DFT results

Crystal & Space group & Functional & Result \\
\hline
RbCsCN$_{2}$ & Cm & r²SCAN & electrons per atom (filled shells, N 2p) 4.1; band centre from the valence band top (filled shells, N 2p) -2.51 eV \\
Ca2Tc3O8 & C2/m & r2SCAN shifted to the HSE06 gap & refractive index at 589 nm (perpendicular to the bc plane) 2.15; refractive index at 589 nm (along c) 2.39; refractive index at 589 nm (along b) 2.62 \\